gaseous Bi(OtBu)3 (name: tris(tert-butoxo)bismuth) was studied in G0W0@ωB97X-D3(BJ)//ωB97X-D3(BJ) (remark: not checked against measurements), where its binding energy of occupied level 14, counted from the highest, with levels of like energy grouped equals 14.2 eV, its binding energy of occupied level 15, counted from the highest, with levels of like energy grouped equals 14.9 eV, its binding energy of occupied level 16, counted from the highest, with levels of like energy grouped equals 15.3 eV, its binding energy of occupied level 17, counted from the highest, with levels of like energy grouped equals 15.7 eV, its binding energy of occupied level 18, counted from the highest, with levels of like energy grouped equals 17.0 eV and its binding energy of occupied level 19, counted from the highest, with levels of like energy grouped equals 18.0 eV.
the gas-phase dissociation MoCl4(thf)2 → MoCl3(thf)2 + Cl (thf: tetrahydrofuran) was studied in r2SCAN-D4//ωB97X-D3(BJ) (remark: not checked against measurements), where its bond dissociation energy (BDE) at 0 K equals 3.19 eV.
Within r2SCAN+rVV10, a short-circuited TiN(111)/Hf<sub>0.5</sub>Zr<sub>0.5</sub>O<sub>2</sub>(001)/TiN(111) capacitor with a polar Pca2_1 film and Ti-terminated electrodes (8 cation planes thick, ordered alloy, rock-salt TiN strained to fit the film, abrupt single-domain model, polarization counted from cubic fluorite, with 1/2 H added for each outermost cation at its top interface, polarized toward the top interface, planes counted from the interface that the polarization points away from) (remark: not checked against measurements) is found to have a Bader charge averaged over the cations in cation plane 7 of 2.66 e and a Bader charge averaged over the cations in cation plane 8 of 2.13 e.
Within LAK on r2SCAN geometries, a Ga atom (bonded to 4 O; to 5 O without the defect; 2.27 Å from the defect) at an O vacancy (charge +2; the missing O was bonded to 1 In and 3 Ga; nearest metals Ga at 1.8 Å, Ga at 2.3 Å, In at 2.8 Å, Ga at 3.2 Å and Ga at 3.5 Å) in amorphous indium gallium oxide with an atomic In:Ga ratio of 1:2 (remark: such values missed their lab check; a learned potential made the glass; the sign means little, as η is near 1) is found to have a nuclear quadrupole coupling constant C_Q of ⁷¹Ga of 24.0 MHz.
Within PBEsol on HSE06 geometries, the F<sub>O</sub>-Ti<sub>Hf</sub> complex in o-hafnium(IV) oxide in Pca2<sub>1</sub> (charge state 0, total spin 1/2, O site with CN = 3 (avg. O–Hf 2.10 Å), point group ≈ C1) (remark: the electron may be partly the host's own) is found to have a net unpaired spin on all fluorine atoms combined of 0.02 electrons, a net unpaired spin on all hafnium atoms combined of 0.04 electrons, a net unpaired spin on all oxygen atoms combined of 0.09 electrons and a net unpaired spin on all titanium atoms combined of 0.85 electrons.
An H atom (neighbours Ga at 1.69 Å (which has 3 O), Ga at 1.73 Å (3 O); nearest O at 2.63 and 2.64 Å) at an O vacancy holding one H (charge 0; as H on metal; the missing O was bonded to 1 In and 2 Ga; nearest metals Ga at 1.8 Å, Ga at 2.0 Å, In at 2.4 Å, Zn at 3.3 Å and In at 3.6 Å) in amorphous mixed oxide of indium, gallium and zinc in the atomic proportions 1:3:2 was studied in LAK on r2SCAN geometries (remark: a learned potential made the glass; this form is never the stable one in HSE06), where its site-projected s spin magnetisation (PAW sphere) equals 0.005 electrons.
an O vacancy near the interface of amorphous SiO2 on β-Ga2O3(-201) (2.9 Å into the β-Ga2O3 from interface 1, total charge 0, reaction: the O vacancy + H2 → 2 H on its cations) was studied in HISS + transition-state theory with a kT/h prefactor (remark: one path at one site in one model; not checked against measurements), where its lg(k<sub>f</sub>/s⁻¹), ZPE-corrected, at 125 °C equals 7.2, its lg(k<sub>f</sub>/s⁻¹), ZPE-corrected, at 400 °C equals 9.8, its zero-point-corrected log10 of the reverse reaction rate in s⁻¹ at 125 °C equals -8.6 and its zero-point-corrected log10 of the reverse reaction rate in s⁻¹ at 400 °C equals 0.4.
A freestanding 0.78-nm-diameter nanowire oriented along the [110] direction of tantalum(III) nitride in Fm-3m (wire stoichiometry Ta<sub>7</sub>N<sub>7</sub>, 14 atoms in the 1D unit cell) was studied in r2SCAN (remark: magnetic here, unlike the bulk, perhaps spuriously), where its average bond length change upon relaxation from the ideal cut equals -2.0 % and its maximum wire width measured from nucleus to nucleus equals 7.0 Å.
The point defect Nb<sub>C</sub> in diamond (carbon) (charge 0, spin 1/2, about D2d symmetry, nucleus: C with 3 C at 1.49 to 1.50 Å and 1 Nb at 1.89 Å, 1.89 Å from the atom with the most spin, mean of 4 alike) was studied in r2SCAN on HSE06 geometries, where its ∫(ρ↑ − ρ↓) dV over the atom's Voronoi cell equals 0.023 electrons.
Within r2SCAN, the point defect N<sub>i</sub> in cubic gallium monoarsenide (charge +1, Cs symmetry, atom: the defect's N, with 1 Ga and 2 As as neighbours) (remark: the structure may be metastable in r2SCAN) is found to have an on-site force constant along the stiffest axis (all other atoms fixed) of 22.2 eV/Å², a self-force constant along the middle principal axis with the rest of the lattice frozen of 19.0 eV/Å² and a lowest eigenvalue of the single-atom Hessian (all other atoms frozen) of 2.34 eV/Å².
A vacancy of Sc in cubic Sc2O3 in Ia-3 (on the Sc site with 6 O neighbours at a mean 2.12 Å, net spin 0 μB at charge -1 and 1 μB at charge -2, in a metastable form at charge -2) was studied in r2SCAN (remark: one charge is never the lowest (negative U); one vibration describes it poorly; from an extrapolated curve; such values missed their lab check), where its Huang–Rhys factor on the q = -1 potential energy surface, starting from the q = -2 structure equals 13.
Within DD-r2SCAN, the Ge<sub>Al</sub>-V<sub>Al</sub> complex in α-aluminum(III) oxide in R-3c (lowest-energy configuration for each charge state) (remark: the supercell may bias an open shell's anisotropy; not checked against measurements) is found to have a lowest eigenvalue of the elastic dipole tensor in charge state -1, with the Fermi level at the VBM (positive for lattice expansion) of 3.8 eV, a second-largest principal value of the elastic dipole tensor P<sub>ij</sub> at q = -1 with the Fermi level at the valence band edge (positive sign for expansion) of 7.3 eV and a largest principal elastic dipole component, q = -1, Fermi level referenced to and set at the VBM (positive sign for lattice dilation) of 9.6 eV.